Calculated properties

Task: estimate the r²SCAN result for AlY3 in Pm-3m.
Answer: electron count per formula unit in the interstitial region 0.08

Task: estimate the r2SCAN with spin–orbit coupling result for Fe2Rh5Ge in Pbam.
Answer: magnetic anisotropy energy density 0.17 MJ/m³, magnetic anisotropy energy (MAE) 0.059 meV per magnetic atom, magnetic anisotropy field HK 0.41 T, magnetic hardness parameter κ 0.44 and theoretical maximum energy product 215 kJ/m³

Q: What does HSE06 with spin–orbit coupling give for holes in Bi3AsTe6 in R3m?
A: The thermopower at 900 K for a doping level of 1e+18 cm⁻³ is -9 μV/K, the thermopower at 900 K for a doping level of 1e+19 cm⁻³ is 17 μV/K, the thermopower at 900 K for a doping level of 1e+20 cm⁻³ is 147 μV/K and the thermopower at 900 K for a doping level of 1e+21 cm⁻³ is 92 μV/K.

Task: estimate the r2SCAN+rVV10 with HSE06 band edges result for a film of orthorhombic CaBr2 (110) on cubic SiC2N4 (110).
Answer: valence band step from SiC2N4 to CaBr2 -0.64 eV and conduction band step from SiC2N4 to CaBr2 -0.32 eV

Q: What does r2SCAN with spin–orbit coupling give for AlRh5Mg2B2 in P4/mbm (remark: The undoped crystal's own electrons and holes change the coefficient by 10 μV/K or more up to 10²¹ per cm³ at 300 K, up to 10²¹ at 600 K and up to 10²¹ at 900 K, and the second set's often at heavier doping and lower temperature too. Those values hang on the overlap, and on giving electrons and holes the same relaxation time. r2SCAN can close a real gap)?
A: The intrinsic thermopower at 300 K is 8 μV/K.

Task: estimate the r²SCAN result for the 197Au Mössbauer spectrum of Au2Pd3Mn2 in C2/m.
Answer: Mössbauer quadrupole splitting of gold 0.66 mm/s, zz component of the Au electric-field-gradient tensor in its principal axis system 5.42 ×10²¹ V/m² and EFG asymmetry parameter η at the Au site 0.96

Task: estimate the r²SCAN result for Rb2BiF6 in P21/c.
Answer: effective mass of electrons 11.00 m₀

Q: What does r²SCAN give for the 193Ir Mössbauer spectrum of Ga2Ir2Ba2B in C2/m?
A: The Mössbauer quadrupole splitting of iridium is 1.70 mm/s, the zz component of the Ir electric-field-gradient tensor in its principal axis system is 10.7 ×10²¹ V/m² and the EFG asymmetry parameter η at the Ir site is 0.44.

Task: estimate the r2SCAN with spin–orbit coupling result for NiVSb in P4/nmm.
Answer: magnetic anisotropy energy (MAE) -0.018 meV per magnetic atom

Q: What does r2SCAN with HSE06 band edges give for the Ge self-interstitial (Ge(i)) in Sr3GeO5 in P4/ncc (remark: further charges may be stable)?
A: The classical activation barrier to radiationless hole capture at a centre of charge 0 is 0.27 eV.

Task: estimate the r2SCAN+U+rVV10 shifted to the HSE06 gap result for NiHg2Tl2Cl8 in C2/m.
Answer: absorption threshold for vertical transitions at α = 1 μm⁻¹ 3.73 eV, calculated absorption onset relative to the band gap 0.37 eV, absorption threshold for vertical transitions at α = 10 μm⁻¹ 4.08 eV, optical absorption coefficient for vertical transitions at a wavelength of 589 nm 0.00 per μm and ideal solar conversion efficiency of a 0.5 micron thick PV cell without phonon-assisted absorption 0.9 %

Task: estimate the r2SCAN+rVV10 result for a trigonal BeF2 (10-10)/orthorhombic BaSi2O5 (100) stack.
Answer: W_sep 0.63 J m-2 and dipole-induced potential shift at the interface 2.51 eV

Task: estimate the r²SCAN result for orthorhombic SnZnN2 in Pna21.
Answer: electron polaron mass 0.088 m₀

Task: estimate the r2SCAN with HSE06 band edges result for the Ga self-interstitial (Ga(i)) in GaLiK2F6 in Fm-3m (remark: further charges may be stable).
Answer: charge-state transition level (+/−) referenced to the VBM 6.91 eV and charge-state transition level (+/−) under the CBM 2.12 eV

Task: estimate the r²SCAN result for Ti3SnH in Pm-3m.
Answer: paramagnetic Curie–Weiss temperature -4.4 K

Q: What does r²SCAN give for Gd2CF2 in P-3m1?
A: The √⟨u_c²⟩ of Gd at 298 K is 0.065 Å, the u_rms of Gd perpendicular to c at 298 K is 0.067 Å, the √⟨u_c²⟩ of C at 298 K is 0.082 Å, the u_rms of C perpendicular to c at 298 K is 0.078 Å, the √⟨u_c²⟩ of F at 298 K is 0.087 Å and the u_rms of F perpendicular to c at 298 K is 0.089 Å.

Task: estimate the r2SCAN with spin–orbit coupling result for GaMn4Hf5 in P4/mmm.
Answer: magnetic anisotropy energy density 1.41 MJ/m³ and magnetic anisotropy energy (MAE) 0.74 meV per magnetic atom

Task: estimate the r2SCAN+rVV10 result for a cubic Si (111)/tetragonal TeO2 (110) stack.
Answer: W_sep 1.98 J m-2 and dipole-induced potential shift at the interface 0.87 eV

Task: estimate the r2SCAN+rVV10 shifted to the HSE06 gap result for Tl2K2Se2S in C2/m.
Answer: absorption threshold for vertical transitions at α = 10 μm⁻¹ 0.90 eV and ideal solar conversion efficiency of a 0.5 micron thick PV cell without phonon-assisted absorption 10.9 %

Task: estimate the r2SCAN with spin–orbit coupling result for VHfTe4 in P2/m.
Answer: local orbital moment on Hf with [1 0 0.35] as the spin quantisation axis -0.005 Bohr magnetons, local orbital moment on V with [1 0 0.35] as the spin quantisation axis -0.010 Bohr magnetons, μ_orb of Hf (spins ∥ b) 0.009 Bohr magnetons and μ_orb of V (spins ∥ b) 0.006 Bohr magnetons

Q: What does r²SCAN give for PdIr4Sc5 in P4/mmm?
A: The zz component of the Pd electric-field-gradient tensor in its principal axis system is -0.55 ×10²¹ V/m², the absolute value of eQV_zz/h at the palladium nucleus is 8.83 MHz and the highest zero-field quadrupole resonance frequency of the Pd nuclei is 2.65 MHz.

Q: What does HSE give for interstitial Ti (Ti(i)) in diamond-cubic Ge in Fd-3m?
A: The charge-state transition level (2+/+) referenced to the VBM is 0.19 eV and the charge-state transition level (2+/+) under the CBM is 0.57 eV.

Task: estimate the r2SCAN with spin–orbit coupling result for Sn2Ni2NbSc in R3m (remark: The undoped crystal's own electrons and holes change the coefficient by 10 μV/K or more up to 10¹⁹ per cm³ at 600 K and up to 10²⁰ at 900 K, and the second set's often at heavier doping and lower temperature too. Those values, of which some even have their sign reversed, hang on the gap, and on giving electrons and holes the same relaxation time. HSE06 gives these bands a gap of 0.60 eV).
Answer: intrinsic Seebeck coefficient at 300 K with DOS scattering -41 μV/K

Q: What does r2SCAN with spin–orbit coupling give for Ga2Fe2La2C in C2/m?
A: The local orbital moment on Fe with [0.71 0 1] as the spin quantisation axis is 0.046 Bohr magnetons and the μ_orb of Fe (spins ∥ b) is 0.039 Bohr magnetons.